Within MS-B86bl, In2 Mg1 Se4 in P-42m, #111 is found to have an effective mass of electrons of 0.17 mₑ.
C22H18O2 in P-1, #2 (4 GPa) was studied in LDA, where its effective mass of electrons equals 3.85 mₑ.
Within LDA, CdSiP2 in I-42d is found to have an effective mass of electrons of 0.34 mₑ.
β-FeSi2 (6 GPa) was studied in OFR2, where its effective mass of electrons equals 5.60 mₑ.
Within r2SCAN+rVV10, C4H24Cl2N8NiO8Se4 in P-1 (on the lattice of C4H24Cl2N8NiO8S4) (remark: doubtful) is found to have an effective mass of electrons of 2.01 mₑ.
Nb1 O8 Rb3 in I-42m, #121 was studied in HSE06, where its effective mass of electrons equals 1.95 mₑ.
Within optB88-vdW, Nb2 S10 Sn3 in C2/m, #12 ([010]–[100] shear strain: +1.5%) (remark: doubtful) is found to have an effective mass of electrons of 0.88 mₑ.
Within PBEsol, B6P5Sb in Cm (remark: doubtful) is found to have an effective mass of electrons of 0.31 mₑ.
Within revTPSS, GeAsSe in Pnna is found to have an effective mass of electrons of 0.42 mₑ.
Hf2 S2 Se4 Sn1 in P3m1, #156 was studied in LDA (remark: doubtful: the gap is so narrow that the bands may be inverted), where its effective mass of electrons equals 0.42 mₑ.
Ba1 O8 Sb2 Sn1 in C2/m, #12 was studied in PBEsol, where its effective mass of electrons equals 0.38 mₑ.
Within r2SCAN, Cd1 Mg4 S6 Zn1 in P2/m, #10 is found to have an effective mass of electrons of 0.33 mₑ.
Within HSE12s, H1 I2 Lu1 in P63/mmc, #194 is found to have an effective mass of electrons of 0.57 mₑ.
Within PBEsol, Ba1 Li2 O4 Si1 in I-42m, #121 (with the lattice vectors of Li2BaGeO4) is found to have an effective mass of electrons of 0.48 mₑ.
Within HSE06, K1 Nb1 O4 Rb2 in I-42m, #121 is found to have an effective mass of electrons of 0.60 mₑ.
Ba1 O9 Sc4 Sr2 in R-3m, #166 was studied in AM05, where its effective mass of electrons equals 0.60 mₑ.
Within r2SCAN, Ba1 Br1 H1 O1 in P63mc, #186 (with the lattice vectors of SrHOBr) is found to have an effective mass of electrons of 0.82 mₑ.
Br3 Se1 in Cm, #8 (with the lattice vectors of TeBr3) was studied in rev-vdW-DF2 (remark: doubtful), where its effective mass of electrons equals 1.73 mₑ.
Within r2SCAN+D3(BJ), Cl7 In1 Se1 in P1, #1 (remark: doubtful) is found to have an effective mass of electrons of 4.14 mₑ.
C4H6N4O3S2 in P-1, #2 (-0.5% (100) biaxial strain) was studied in r2SCAN+D4 (remark: doubtful), where its effective mass of electrons equals 3.16 mₑ.
Al1 Ga1 In2 Se6 in R3m, #160 (uniaxial strain ε = +0.75% along [11-20]) was studied in r2SCAN+D3(BJ), where its effective mass of electrons equals 0.16 mₑ.
Within MS-B86bl, Pd1 S6 Zr2 in P-1, #2 (with the lattice vectors of Ti2PdS6) (remark: doubtful: the gap is so narrow that the bands may be inverted) is found to have an effective mass of electrons of 0.47 mₑ.
Within r2SCAN, Ca2 Cr1 O6 V1 in C2/m, #12 (with the lattice vectors of Ca2CrTaO6) (remark: doubtful) is found to have an effective mass of electrons of 1.01 mₑ.
F in C2/m was studied in HSE06+D3(BJ), where its effective mass of electrons equals 2.01 mₑ.